Computed values

interfacial O in the Mo(110)/Si₃N₄(0001) coincidence interface (beta polymorph of Si₃N₄), one impurity atom per 1.05 nm², near-coincidence match of 15:2 surface cells, in-plane rotation 19.5°, misfit accommodated by straining Si₃N₄ 3.6% and 1.5% by DFT-r2SCAN (remark: not checked against measurements; an idealized interface, with no sites tried inside the Si3N4; a lower structure may exist; the fracture surfaces are metastable; the parted face has a broken bond, near which the guest sits; includes a transfer of charge that parted faces wouldn't have) → E_seg^FS, interstitial solute from bulk Mo to the Si₃N₄ fracture surface (negative = bound) -1.86 eV
adsorbed Re 4-mer on clean rutile-type TiO₂(110) by r2SCAN+rVV10 (remark: depends on the slab's thickness; this method missed its lab check; reactions weren't searched for, so a lower one may exist) → energy of a surface-bond-breaking form relative to the ground-state intact form -0.11 eV
Si–Si bond-breaking reaction between OH⁻ and SiF₃-Si(SiH₃)₂GeH₃, a cluster model for SiGe, in water, 1 M etchant, 3 more waters treated explicitly, associative channel by ωB97M-V/SMD//B3LYP-D4 (remark: this method missed its lab check) → ΔE_elec of the first intermediate (adduct) vs. separated reactants -151.9 kJ/mol, electronic energy change from the separated reactants to the second transition state, in which a new Si–O bond is formed -120.5 kJ/mol, E_elec rel. to isolated reactants (2nd intermediate, adduct) -130.2 kJ/mol, electronic energy of the third transition state relative to the separated reactants (Si-Si breaks) -108.3 kJ/mol, electronic reaction energy from the separated reactants to the third intermediate, bond broken, new group on the center -132.8 kJ/mol, relative electronic energy of the H-transfer transition state TS4 (separated reactants as zero) -110.9 kJ/mol
SiO2 on the polar faces of GaN, Si atom (bonded to 3 O at 1.58 to 1.60 Å and 1 F at 1.68 Å; bonded to the added F; 2.0 Å into the amorphous SiO2 from the interface at the Ga face (0001) of GaN) at an O vacancy with added F (charge 0; spin moment 1 μB; 1.0 Å into the amorphous SiO2 from the interface at the Ga face (0001) of GaN) in a stack by DFT-HSE06 (remark: one small model of the interface) → IAO atomic charge of silicon in the electronic ground state 1.85 e
slab model of the tetragonal Hf₀.₅Zr₀.₅O₂ (110) surface (P42/nmc, free-standing, 8 cation layers), top and bottom each with 2 replacement(s) of one O by 2 F per 26 Å² cell, alternating atomic layers of Hf and Zr, (hkl) in the 3.6 × 3.6 × 5.2 Å setting by HSE06 on r2SCAN+rVV10 geometries (remark: not checked against measurements; the bare film is only metastable; it may have no barrier to the lower form; only metastable) → ΔE_rxn per O exchanged for 2 F (clean-slab reference, HF consumed, H₂O formed, negative if favored) -2.489 eV, ionisation potential shift relative to the clean slab (measured from the bulk valence band maximum, averaged over the two faces) 0.31 eV
Ru(0001) + 1/4 ML O (hcp hollows, 2×2), gain peak (mostly the C-H stretch of CH3 bonded to N; the highest in wavenumber of 3 such) in the infrared difference spectrum (after less before, reacting groups only, field normal to the surface, 20 cm-1 line width) of the step Ti(NMe2)4 → Ti(NMe2)3* + NMe2*, computational cell 1.0 nm² in area by r2SCAN+rVV10 (remark: such values missed their lab check in r2SCAN+rVV10; the product may have lower forms) → harmonic frequency 2978 cm^-1
monoclinic HfO2 in P21/c, Sn on Hf's site next to interstitial Cu, charge 0, spin 1/2, about C1 symmetry, nucleus: O with 2 Hf at 2.02 to 2.10 Å and 1 Sn at 2.15 Å, 2.15 Å from the atom with the most spin by DFT-HSE06 (remark: this charge is never the stable one) → integrated p spin density inside the atomic PAW sphere 0.060 electrons
fully passivated Si(100)-2×1 with one OH on each dimer atom along one side of the row and one H on each along the other, band of the antisymmetric deformation of CH3 bonded to N (mixed with the antisymmetric deformation of CH3 bonded to C; the lower in wavenumber of 2 such; 3 modes per cell) at the reacting site after the step O-H* + Hf(NEtMe)4 → O-Hf(NEtMe)3* + HNEtMe, computational cell 1.2 nm² in area by r2SCAN+rVV10 (remark: the product may have lower forms) → harmonic frequency (E ⊥ surface) 1450 cm^-1, harmonic frequency for in-plane polarization 1442 cm^-1
In-Ga-Zn oxide (amorphous, 1:2:1 metal atomic ratio), In atom (bonded to 6 O; 3.97 Å from the defect) at an O vacancy (charge +2; the missing O was bonded to 2 Ga and 2 Zn; nearest metals Ga at 2.1 Å, Zn at 2.2 Å, Zn at 2.5 Å, Ga at 2.6 Å and Ga at 3.4 Å) by HSE06 on r2SCAN geometries (remark: such values missed their lab check, which had only other elements; a learned potential made the glass) → ¹¹⁵In nuclear quadrupole coupling constant (C_Q) 280 MHz
α-AlF₃(011̄2) at its sixfold-coordinated site, ligand transfer F* + HI → I* + HF, which hands I to a top Al atom (originally bonded to 6 F), periodic surface cell, 1.92 nm² in area by HSE06-D3(BJ)//r2SCAN+rVV10 (remark: not checked against measurements) → adsorption energy of the reactant in the initial state, negative when bound -0.82 eV, reaction energy ΔE = E(separated products) − E(separated reactants) 0.31 eV, ΔE_rxn (separated reactants → adsorbed products, before desorption) -1.08 eV, E_des of the gaseous product 1.39 eV
rhodium metal in Fm3̄m, interstitial C paired with interstitial H, 108-site supercell, C–H distance 4.67 Å, no shared host neighbors, C coordinated by 6 Rh and H by 6 Rh by PBEsol on rescaled r2SCAN geometries (remark: not checked against measurements) → E_bind (> 0 attractive, < 0 repulsive) -0.015 eV
the aqueous oxidation of the Si-Si bond of SiH(OSiH3)(SiH3)-SiH3 (a cluster model of silicon's native oxide) by H2SO5, 3 further explicit waters, etchant at 1 mol/L, its parts already together, multistep oxidation by LC-ωPBE-D3(BJ)/SMD//B3LYP-D4 (remark: this method missed its lab check) → G(reactant complex) − G(separated reactants) at 25 °C 26.6 kJ/mol, first transition-state free energy with respect to infinitely separated reactants (silicon–oxygen bond formation and hydrogen transfer, 25 °C) 103.9 kJ/mol, ΔG(INT) vs. separated reactants (adduct, 25 °C) 90.1 kJ/mol, Gibbs free energy change from the separate reactants to transition state 2 (Si–O bond formation, Si–Si and O–O bond rupture, H transfer) at 25 °C 121.6 kJ/mol, ΔG(separated reactants → product complex) at 25 °C -501.2 kJ/mol
interstitial N at the (114)[1-10] symmetric tilt grain boundary in C11b WSi2, one solute atom per 0.82 nm² by DFT-PBEsol (remark: not checked against measurements) → Rice-Wang change in work of separation per solute atom, solute left in its as-cleaved position (negative if embrittling) -1.64 eV
the aqueous equilibrium [VO(C2H5NO2)(OH)2(H2O)2]⁺ + C2H5NO2 ⇌ [VO2(C2H5NO2)2(H2O)]⁺ + 2 H2O, ligand, in any protonation state: glycinate by PBE0-D3(BJ)/SMD//B3LYP-D4 with no outer waters (remark: not checked against measurements, and ωB97M-V/SMD's mean absolute error on binding constants is 9.3 log units) → logarithmic equilibrium constant log K at 25 °C 6.0
NH₂-, OH- and NH-terminated amorphous Si₂N₂O (1.7, 3.4 and 3.4 per nm², respectively), O atom (bonded to C, and to Si of the surface; accepting an H bond from O) of intact adsorbed butanal, surface concentration Γ = 0.85 nm⁻² by r2SCAN ΔSCF on r2SCAN+rVV10 geometries (remark: not checked against measurements; one small patch, and a learned potential made the glass; the surface is metastable, as it has a lower form) → core-level O 1s binding-energy shift (relative to O bonded to C in gaseous butanal) -1.27 eV, initial-state part of the O 1s shift (relative to O bonded to C in gaseous butanal) 0.26 eV, final-state (screening) part of the O 1s shift (relative to O bonded to C in gaseous butanal) -1.53 eV
theta-aluminum oxide, vacancy-hydrogen pair (V_{Al}–Hᵢ), charge -1, Cs symmetry, local vibrational mode: the only one, mainly a stretch of O-H by DFT-r2SCAN → fractional contribution of the defect's hydrogen atom to the kinetic energy of the mode 0.94, modal KE fraction (O neighbour, 0.97 Å from defect H) 0.06
interstitial B in the subsurface of Si/Ti-terminated Ti₅Si₃(0001), 2.1 B/nm², most stable site at depth ≤ 2.15 Å by rev-vdW-DF2 → B z-coordinate relative to the top atoms of the clean slab (positive towards vacuum) -1.28 Å, distance between B and the closest Ti atom 2.16 Å, QTAIM charge of B -1.64 e
reactant complex of the gas-phase abstraction Rh(EtCp)(cod) + OH → Rh(cyclo[C(CHCH3)CHCHCHCH])(cod) + H2O, doublet; cod: 1,5-cyclooctadiene by r2SCAN-D4//ωB97X-D3(BJ) (remark: not checked against measurements) → enthalpy at 298 K with respect to the infinitely separated reactants -81.2 kJ/mol
zinc-blende InP in F-43m, N on P's site next to a vacancy of P, in the lowest form on its migration path by DD-r2SCAN (remark: a rival form or path lies close; the same calculation in r2SCAN missed its lab check) → P_min (q = -1, EF at VBM), lowest principal value of the elastic dipole tensor Pij (P > 0 for expansion) -25.8 eV, middle of the three eigenvalues of the elastic dipole P, charge state q = -1, Fermi level pinned at the VBM, P > 0 for expansion -24.7 eV, highest elastic dipole principal value for the defect with charge -1, Fermi level at the top of the valence band (expansion positive) -13.3 eV
gaseous FeF(CO), name: carbonylfluoroiron by binary-encounter-Bethe (BEB) theory on G0W0 levels//ωB97X-D3(BJ) (remark: not checked against measurements) → total electron-impact ionization cross section at 70 eV 7.89 Å², total electron-impact ionization cross section at 100 eV 8.28 Å², total electron-impact ionization cross section at 200 eV 7.53 Å², total electron-impact ionization cross section at 500 eV 5.03 Å², total electron-impact ionization cross section at 1000 eV 3.22 Å²
amorphous InGa₃Zn₂O₈ capped with amorphous HfO₂, Ga atom (bonded to 4 O at 1.84 to 1.87 Å; 2.4 Å from the defect's centre; 2.3 Å into the amorphous InGa3Zn2O8 from the interface) at an O vacancy with added H (charge +3; 4.2 Å into the amorphous InGa3Zn2O8 from the interface) in a stack by HSE06 ΔSCF (remark: atoms' shifts narrowly missed their lab check; one small model of the interface; includes a wider rearrangement of the stack; atoms move off their sites; the passivant doesn't stay bonded at the defect) → Ga 2p CLS vs. the same atom with the defect absent 1.05 eV
monoclinic zirconium dioxide in P2₁/c, iridium atom occupying a zirconium lattice site (Ir_{Zr}), charge +3, spin 2, about C1 symmetry, nucleus: O with 1 Ir at 1.94 Å and 3 Zr at 2.31 to 2.76 Å, 1.94 Å from the atom with the most spin by r2SCAN on HSE06 geometries → CQ(¹⁷O) -3.70 MHz, spin-up minus spin-down electron count in the atom's Voronoi cell 0.301 electrons
4H-silicon carbide in P6₃mc, beryllium atom occupying a carbon lattice site (Be_{C}), 4H polytype, charge +2, on the C site with 4 Si at 1.89 Å, atom: Si with 3 C at 1.86 to 2.10 Å and 1 Be at 2.44 Å, 1.8 Å from the defect by HSE06 ΔSCF on r2SCAN geometries (remark: such values missed their lab check; the frozen core may make Si's shifts 10 to 20% too large) → Si 2p core-level shift relative to the same site in the perfect crystal 0.67 eV, Si 2p binding energy minus its site-averaged value in the defect-free lattice 0.68 eV
β-Ga2O3 in C2/m, Mg on Ga's site next to Si on Ga's site, charge 0, at a 6-fold site of Ga and a 4-fold site of Ga, C1 symmetry, local vibrational mode: the 3rd highest of 4, mainly a stretch of O-Si by DFT-r2SCAN (remark: its lab check passed, but had no case like this) → harmonic vibrational frequency 861 cm^-1, harmonic LVM frequency ω with ³⁰Si instead of ²⁸Si as the defect Si atom 853 cm^-1, harmonic frequency ω with an O atom 1.65 Å away from the defect's Si labeled as ¹⁸O instead of ¹⁶O 842 cm^-1